Simulation summary

Task: estimate the GGA-PBEsol result for Ar diffusion along the Rh(111)/Al-terminated α-Al2O3(0001) coincidence interface (matched at 3:1 surface cells, rotated by 30°, Al2O3 strained by -2.2% and -2.2%) (remark: the same calculation in r2SCAN missed its lab check; an idealized interface; the cell's two interfaces act on each other across the thin layer).
Answer: activation energy for migration of the Ar–vacancy pair on Rh sites along [-101] 2.51 eV and activation energy for migration of the Ar–vacancy pair on Rh sites along [1-21] 2.51 eV